DFT results

Ag2HgSnSe4 (space group Pmn21), +3% uniaxial strain along [010] by DFT-HSE06 -> calculated smallest direct gap 0.454 eV
W2BiNaS8 (space group C2/m) by sX-LDA -> calculated smallest direct gap 0.789 eV
Na2Ba2UO2S4 (space group P-1) by DD-r2SCANH -> calculated smallest direct gap 3.168 eV
HgCdBeSe3 (space group P3m1) by DFT-HSE06 -> calculated smallest direct gap 1.227 eV, directionally averaged hole effective mass (harmonic mean) 0.271 m_0
SrWO4 (space group P2/c), +3% uniaxial strain along [001] by M05 -> calculated smallest direct gap 5.929 eV
InCd2SbO6 (space group R3), ε_[0001] = +1.5%, uniaxial by sX-LDA -> calculated smallest direct gap 2.189 eV
HfZrTiSe6 (space group Cm), +1% uniaxial strain along [100] by HSE06+D3 -> calculated smallest direct gap 0.946 eV, energy relative to the unstrained structure 0.819 meV atom⁻¹, uniaxial stress (tension positive) 1.131 GPa
ZnS (space group P3m1), biaxial ε∥ = -2.4%, (11-20) plane by DFT (LDA) -> calculated smallest direct gap 1.940 eV [experimental value: unstrained ZnS (sphalerite, F-43m): band gap = 3.6 eV]